Calculated properties

At the r2SCAN+D3(BJ) level, a freestanding sheet of monoclinic indium monoselenide (C2/m) (number of layers: 4) shows a me* of 0.32 mₑ. At the DFT (r2SCAN) level, TlAs (F-43m) (remark: doubtful: it includes the strain energy of another functional's geometry) shows a formation energy of 0.06 eV atom⁻¹. According to DFT-PBE, a HfLi2N2(10-11) slab (P-3m1) (t_film = 10.0 Å) has an ionization energy of 3.44 eV. At the DFT (LDA) level, the (010) surface of InGa4P3As2 (Cm) (7.9 Å film) shows a computed bandgap of 1.03 eV.